Calculated properties

compound; symmetry; system; theory; result
Mg2AlO2(BO3); P2/m, #10; -; r2SCAN; volume 9.2 Å³ per atom
Na6Cu3P4O16; I-43d, #220; -; a learned potential, harmonic, on a structure that the potential relaxed and DFT didn't; "lowest optical phonon at Γ (negative if imaginary) by a learned potential 62 cm⁻¹; highest phonon at Γ without the LO shift by a learned potential 1158 cm⁻¹; lowest phonon among the waves that double the cell (negative if imaginary) by a learned potential 51 cm⁻¹; most imaginary phonon (negative, or 0 if there is none) by a learned potential 0 cm⁻¹; top of the phonon spectrum by a learned potential 1160 cm⁻¹; mean phonon frequency by a learned potential 434 cm⁻¹"
Nb4C3S2; P-3m1, #164; gap: HSE06, wavelength: 248, period: 100, width: 30, height: 150; Meep, on r2SCAN+rVV10; "wire-grid extinction ratio at 248 nm 41.8 dB; wire-grid transmittance at 248 nm 40 %"
Hf3CN; R3m; gap: HSE06, wavelength: 193, period: 100, width: 30, height: 150; PBEsol, with independent particles; "film's refractive index n at 193 nm 2.12; film's extinction coefficient k at 193 nm 1.78"
La4Y2O9; C2/m; -; r2SCAN; "shear modulus 51.1 GPa; Young's modulus 136 GPa"
ZrPd5Si; P4/mmm; -; r2SCAN; bulk modulus 183 GPa
PbBi4Ta2O11Te; Ima2, #46; -; r2SCAN; volume 15.7 Å³ per atom
MgZr4N6 (magnesium zirconium nitride); C2/c, #15; -; r2SCAN; "density 5.55 g/cm³; energy above competing phases 28 meV/atom; cohesive energy 6.54 eV/atom"